Q: What does r²SCAN on r²SCAN+rVV10 geometries give for Mg impurity replacing Hf at the 180° DW on (100) in the polar o-phase (Pca2_1) of HfO$_2$ (tetragonal pattern reversed, polar layers in register, charge -2, defect at (0, 0, 0) in the non-polar parent cell, one defect per 51 Å² of wall, wall moving with O crossing the cation plane) (remark: not checked against measurements)?
A: The clean-wall barrier for an equal wall area is 0.090 eV.